Calculations on Ni2Co2Fe3Mn3 in P4mm, tetragonal with BEEF-vdW (remark: doubtful) yield a volume of 11.3 Å³/atom.

With r²SCAN, we obtain for MgAt2 in I-42d, tetragonal an elastic constant C13 of 7.47 GPa, an elastic constant C33 of 12.77 GPa, an elastic constant C44 of 7.76 GPa, a Poisson's ratio (Hill average) of 0.259, a longitudinal speed of sound in a polycrystal of 1.571 km/s and a transverse speed of sound in a polycrystal of 0.896 km/s.